Calculated properties

Q: What does HSE06 give for a pair made of substitutional vanadium on the Si site and a Si vacancy in 4H-CSi (4H polytype, charge -2, spin 1/2, on the hexagonal site of Si and the quasi-cubic site of Si, about C1 symmetry, nucleus: C with 4 Si at 1.87 to 1.91 Å, 2.93 Å from the atom with the most spin) (remark: the ground state is unsure)?
A: The A(¹³C) principal value (smallest in magnitude) is 10.1 MHz, the A(¹³C) principal value (second largest in magnitude) is 10.3 MHz, the largest-magnitude principal value of the ¹³C hyperfine tensor is 19.7 MHz and the part of the ¹³C hyperfine constant a$_{iso}$ due to core-electron spin polarization is -3.06 MHz.

Task: estimate the HSE06 result for a substitutional Hf impurity (Hf$_\text{C}$) in C (#227) (charge +1, spin 1/2, about Cs symmetry, nucleus: C with 4 C at 1.51 to 1.55 Å, 2.19 Å from the atom with the most spin, mean of 2 alike).
Answer: A(¹³C) principal value (smallest in magnitude) 4.81 MHz, A(¹³C) principal value (second largest in magnitude) 4.99 MHz, largest-magnitude principal value of the ¹³C hyperfine tensor 11.9 MHz and part of the ¹³C hyperfine constant a$_{iso}$ due to core-electron spin polarization -1.91 MHz

Task: estimate the HSE06 result for the Be–C complex (Be$_\text{B}$–C$_\text{N}$) in h-BN (#194) (at the measured lattice, charge 0, spin 1, about C2v symmetry, nucleus: C with 2 B at 1.50 Å and 1 Be at 1.76 Å, part of the defect and with the most spin) (remark: the ground state is unsure).
Answer: A(¹³C) principal value (smallest in magnitude) -33.5 MHz, A(¹³C) principal value (second largest in magnitude) 62.1 MHz, largest-magnitude principal value of the ¹³C hyperfine tensor 70.5 MHz and part of the ¹³C hyperfine constant a$_{iso}$ due to core-electron spin polarization -74.2 MHz